compound  symmetry  system  functional  remark  C_Q(¹⁴N) [MHz]  spin density integrated over the atom's Voronoi cell [electrons]
β-Si₃N₄  P6₃/m  arsenic-on-silicon substitution, charge -2, spin 1/2, about C1 symmetry, nucleus: N with 3 Si at 1.72 to 1.75 Å, 3.06 Å from the atom with the most spin  r2SCAN on HSE06 geometries  this charge is never the stable one  -2.39  0.049